First-principles data

Crystal	Symmetry	Theory	VRH shear modulus G [GPa]	Young's modulus (Voigt–Reuss–Hill average) [GPa]	Single-crystal elastic constant C11 [GPa]	Single-crystal elastic constant C12 [GPa]	Single-crystal elastic constant C13 [GPa]	Single-crystal elastic constant C33 [GPa]
Ba$_2$ScTaO$_6$	No. 123	MACE-MPA-0 (machine-learned potential)	91.73	227.0	265.4	75.10	84.49	278.2